low-density amorphous InGaZnO$_{4}$ (4.75 g/cm³), Ga atom (neighbours O at 1.81, 1.83 and 1.83 Å; nearest metal In at 3.02 Å; 2.05 Å from the defect) at an O vacancy (charge +1; the missing O was bonded to 2 In, 1 Ga and 1 Zn; nearest metals Ga at 2.1 Å, In at 2.1 Å, Zn at 2.6 Å, In at 2.6 Å and Zn at 3.5 Å); r2SCAN (remark: a learned potential made the glass; this form is never the stable one in HSE06); s-projected atomic spin population (PAW sphere): 0.031 electrons; on-site p spin magnetisation within the PAW radius: 0.033 electrons; local d spin magnetization in the PAW sphere: 0.013 electrons